r2SCAN run on Ga8As7N (F-43m) finished: formation energy per atom = -0.34 eV per atom
r²SCAN+rVV10 run on Os2PoTe3 (R-3) finished: formation energy per atom = -0.03 eV per atom
r²SCAN+U run on CuPtF6 (P-1) finished: formation energy per atom = -1.68 eV per atom
r2SCAN run on K3As7 (Cmc21) finished: formation energy per atom = -0.40 eV per atom